DFT results

Q: What does HSE06 give for tetragonal AgAl₃CoIr (I4/mmm, No. 139)?
A: The calculated bandgap energy is 0.0 eV.

Q: What does SOGGA give for tetragonal F₄MgSr (I4₁/a, No. 88)?
A: The calculated bandgap energy is 6.7 eV.

Q: What does HSE06+D3 give for trigonal Se (sheared by +4.5% between the [112̄0] and [0001] axes)?
A: The calculated bandgap energy is 2.0 eV.
Measurements on unstrained Se (hexagonal, P3121) find a band gap of 1.74 eV (300 K, direct).

Q: What does MS1 give for trigonal As₂Sc₃Se (P3̄m1, No. 164) (cell parameters taken from Sc₃As₂S)?
A: The calculated bandgap energy is 0.0 eV.

Task: estimate the GW (G₀W₀@r2SCAN) result for trigonal B₂InN₄Sc (P3m1, No. 156) (cell parameters taken from InAlB₂N₄).
Answer: calculated bandgap energy 2.6 eV

Q: What does HLE16 give for CuAgCdSiSe2Te2 (C2)?
A: The calculated bandgap energy is 0.9 eV.

Q: What does PBEsol give for tetragonal BiO₆Pb₂Ta (P4/mmm, No. 123) (6 GPa)?
A: The calculated bandgap energy is 0.0 eV.

Q: What does HSE06 give for YScCu2O2Se2 (P4mm)?
A: The calculated bandgap energy is 2.2 eV.

Q: What does r2SCAN give for monoclinic AlCuSSe (C2/m, No. 12)?
A: The calculated bandgap energy is 1.1 eV.

Task: estimate the PBEsol+DMFT result for rhombohedral InPd₃Sc₄ (R3̄m, No. 166).
Answer: calculated bandgap energy 0.0 eV

Task: estimate the r2SCAN+rVV10 result for Ta7Ni (Pm-3).
Answer: calculated bandgap energy 0.0 eV

Task: estimate the HSE06 result for tetragonal Co₃Fe₂PtRe₄ (P4mm, No. 99).
Answer: calculated bandgap energy 0.0 eV

Task: estimate the HSE06 result for monoclinic CdCu₂GeSe₂Te₂ (C2, No. 5) (-2.4% (010) biaxial strain, out-of-plane dimension fixed).
Answer: calculated bandgap energy 0.9 eV

Task: estimate the r2SCAN result for monoclinic Co₄Pd₃Pt₂ (C2/m, No. 12) (cell parameters taken from Co₄Pd₃Ni₂).
Answer: calculated bandgap energy 0.0 eV

Task: estimate the PBEsol result for tetragonal Al₆MgSc (P4/mmm, No. 123) ((001) plane strained biaxially by -0.5%).
Answer: calculated bandgap energy 0.0 eV

Q: What does HSE06 give for tetragonal B₃Cr₅ (I4/mcm, No. 140) (sheared by +2.25% between the [001] and [100] axes)?
A: The calculated bandgap energy is 0.0 eV.
In experiments on unstrained B3Cr5 (I4/mcm), the band gap is 0 eV (metallic, no gap).

Q: What does DD-RSH-CAM give for Li3NbO4 (C2/m)?
A: The calculated bandgap energy is 5.0 eV.

Task: estimate the HSE06 result for monoclinic Cu₂FePd₈ (C2/m, No. 12) ((001) plane strained biaxially by +2%).
Answer: calculated bandgap energy 0.0 eV

Task: estimate the HSE06 result for Au2SnSb2 (R-3m) (+3% biaxial strain in the (0001) plane, other dimensions held).
Answer: calculated bandgap energy 0.0 eV

Q: What does PBEsol+D3 give for MgCdTe2 (Amm2)?
A: The calculated bandgap energy is 1.4 eV.

Task: estimate the HSE06 result for Mg2Cd5Te7 (R3m) (+2.25% biaxial strain in the (0001) plane).
Answer: calculated bandgap energy 1.6 eV

Q: What does r2SCAN give for rhombohedral As₃Cd₂KZn₂ (R3̄m, No. 166)?
A: The calculated bandgap energy is 0.3 eV.

Q: What does MS0 give for monoclinic IrSnTe₄ (P2/m, No. 10)?
A: The calculated bandgap energy is 0.0 eV.

Task: estimate the OFR2 result for orthorhombic AlTeZr₃ (Cmcm, No. 63).
Answer: calculated bandgap energy 0.0 eV

Q: What does evGW0@PBEsol give for monoclinic B₂Ge₂H₁₂N₂ (P2₁/c, No. 14) (2 GPa)?
A: The calculated bandgap energy is 5.7 eV.

Q: What does r2SCAN give for rhombohedral Cd₅Hg₂S₇ (R3m, No. 160)?
A: The calculated bandgap energy is 0.8 eV.

Task: estimate the PBEsol result for tetragonal Pb₂SnTe₄Zn (P4/mmm, No. 123) (1 GPa).
Answer: calculated bandgap energy 0.0 eV

Q: What does HISS give for monoclinic AgPd₅ (C2/m, No. 12) ((001) plane strained biaxially by -2%)?
A: The calculated bandgap energy is 0.0 eV.

Task: estimate the HSE06+D3 result for rhombohedral COSe (R3m, No. 160).
Answer: calculated bandgap energy 5.3 eV

Task: estimate the HSE06 result for β-Ge₃N₄ (sheared by +2.4% between the [11̄00] and [112̄0] axes).
Answer: calculated bandgap energy 3.8 eV

Task: estimate the MS-PBEl result for tetragonal CaCoGa₆ (P4/mmm, No. 123).
Answer: calculated bandgap energy 0.0 eV

Q: What does r2SCAN give for Al8PAs3Sb4 (C2) (-1.5% uniaxial strain along [010])?
A: The calculated bandgap energy is 1.4 eV.